Simulation summary

Crystal	Space group	System	Functional	Remark	Total spin moment m$_s$ of the cell [Bohr magnetons]	Largest on-site spin moment [Bohr magnetons]
betaII-lithium iron orthosilicate	-	antimony incorporated on the iron sublattice (SbFe), 1 of 4 replaced	optB88-vdW	-	11	3.296
Ga$_3$PAsSb	P-4m2	tin incorporated on the arsenic sublattice (SnAs), 1 of 4 replaced	r²SCAN	doubtful	0.111	0.017
MgZn2O3	P-3m1	neutral Mg vacancy, 24-atom cell	GGA-PBEsol	doubtful	0.366	0.041
hexagonal potassium lithium sulphate	-	chlorine incorporated on the oxygen sublattice (ClO) (2-fold site), 1 of 24 replaced	GGA-PBEsol	-	1	0.185
InGa$_4$NAs$_4$	R3m	neutral vacant nitrogen site (VN), 40-site supercell	r²SCAN	doubtful: the moment doesn't fit the electron count, so bands are partly filled on this k-mesh	0.773	0.025
iron trigallide	P4$_2$/mnm	selenium incorporated on the gallium sublattice (SeGa) (3-fold site), 1 of 24 replaced	r²SCAN	doubtful	1	0.662
CrVO4-type indium orthophosphate	-	mercury incorporated on the indium sublattice (HgIn), 1 of 8 replaced	r2SCAN+rVV10	-	1	0.204
cesium rubidium silver arsenide CsRb$_2$Ag$_3$As$_2$	R-3m	neutral vacant arsenic site (VAs), 32-site supercell	DFT-LDA	doubtful	0.001	0.000
MgMnTeO$_6$	P312	neutral interstitial manganese (Mn$_{i}$), 27-site supercell	EV93	not the ground state	10	2.684
ZnSnSiO$_5$	Amm2	neutral zinc-on-tin antisite defect (ZnSn), 48-site supercell	WC	-	1.997	0.478
Cu$_3$PS$_2$Se$_2$	Pmn2$_1$	bismuth incorporated on the selenium sublattice (BiSe) (site 1 of 2), 1 of 8 replaced	DFT-LDA	doubtful	0.412	0.085
MgPb$_3$Se$_2$Te$_2$	R3m	neutral lead-on-tellurium antisite defect (PbTe) (next to 6 Pb), 32-site supercell	GGA-PBEsol	doubtful: the moment doesn't fit the electron count, so bands are partly filled on this k-mesh	1.461	0.346
HgNO$_3$I	Pnma	neutral copper interstitial defect (Cu$_{i}$), 48-site supercell	rVV10	-	1	0.169
In$_2$TeSe	Cm	arsenic incorporated on the selenium sublattice (AsSe), 1 of 9 replaced	r2SCAN+D3(BJ)	doubtful	0.472	0.089
rock-salt aluminium nitride	-	gold incorporated on the aluminum sublattice (AuAl), 1 of 16 replaced	OFR2	-	1.999	0.717
Sr2CuO2Cl	R-3m	F substituting for O, 1 in 8	GGA-PBEsol	-	1	0.199
thallium zirconium sulfide Tl$_4$ZrS$_4$	C2/m	zinc incorporated on the thallium sublattice (ZnTl) (4-fold site), 1 of 12 replaced	r2SCAN+rVV10	doubtful: the k-mesh, or the interpolation on it, may be too coarse	0.333	0.014
potassium chromium sulfide KCr$_3$S$_5$	C2/m	neutral vacant sulfur site (VS) (site 4 of 5), 36-site supercell	TASK	not the ground state	38	3.719
calcium titanate-type magnesium aluminium oxide	-	hydrogen incorporated on the oxygen sublattice (HO) (next to 4 Al), 1 of 40 replaced	GGA-PBEsol	-	1	0.107
thiospinel Sc$_2$MnS$_4$	-	neutral vacant sulfur site (VS), 28-site supercell	GGA-PBEsol	not the ground state; doubtful: the cell isn't fully relaxed	18.11	4.049
lithium lanthanum iron oxide LiLa$_2$FeO$_6$	R-3	tungsten incorporated on the iron sublattice (WFe), 1 of 4 replaced	GGA-PBEsol	not the ground state	8	2.041
YMnGeO$_5$	P-1	aluminum incorporated on the germanium sublattice (AlGe), 1 of 4 replaced	r2SCAN+rVV10	-	1	3.348
K$_2$H$_2$AlOF$_5$	Cmcm	mercury incorporated on the aluminum sublattice (HgAl), 1 of 4 replaced	GGA-PBEsol	-	1	0.327
W$_2$SSe$_2$Te	P3m1	neutral vacant tungsten site (VW) (next to 3 Se and 3 Te), 24-site supercell	r2SCAN+D3(BJ)	doubtful: the moment doesn't fit the electron count, so bands are partly filled on this k-mesh	0.751	0.117